DFT results

Ti2GeN [P63/mmc]; HSE06; elastic constant C33 333.6 GPa; elastic constant C44 129.8 GPa; Poisson's ratio (Hill average) 0.278
CaHgO2 [R-3m]; r2SCAN; volume 17 Å³ per atom
Mn2Ir2Ni5 [C2/m]; LAK; net magnetic moment 1.5 μB per atom
Ta3Nb5 [P4/mmm], (110) slab, 11.6 Å slab; r2SCAN+D3(BJ)-ATM (remark: doubtful: it includes the strain energy of another functional's geometry); surface energy 2.6 J/m²
CaSn3S4 [Cmmm], P substituting for S (next to 2 Ca and 4 Sn), 1 in 16; rev-vdW-DF2 (remark: doubtful: it includes the strain energy of another functional's geometry); substitution energy 1.8 eV
Sc4CN [C2/m]; PBEsol; density of states within about 0.2 eV of the Fermi level 0.630 states/eV per atom; shear modulus (Hill average) 58.82 GPa; Young's modulus (Hill average) 146.8 GPa; Poisson's ratio (Hill average) 0.248; longitudinal speed of sound in a polycrystal 7.080 km/s; transverse speed of sound in a polycrystal 4.099 km/s
Cu5SbAs2Se8 [P1], two dopants in close proximity; HSE06; density of states within about 0.4 eV of the Fermi level 0.299 states/eV per atom
Sr3Pd2Sn3 [C2/m], (010) slab, 4.7 Å slab; r2SCAN; surface energy 0.9 J/m²
KAgSiF6 [P312], neutral K interstitial, 27-atom cell, from the pure elements; PBEsol; formation energy -0.9 eV
Ta4Nb [I4/m], (001) slab, 11.5 Å slab; rev-vdW-DF2 (remark: doubtful: it includes the strain energy of another functional's geometry); surface energy 2.8 J/m²
Fe2Co3Al [P2/m]; PBEsol; volume 11 Å³ per atom
BaVF6 [R-3m], In on the vanadium site (In_V), doped with 12.5% indium; r2SCAN; lattice constant a 7.415 Å; lattice constant c 7.198 Å; mean distance from the doped site to its 6 nearest neighbours 2.075 Å; change in volume per atom 1.635 %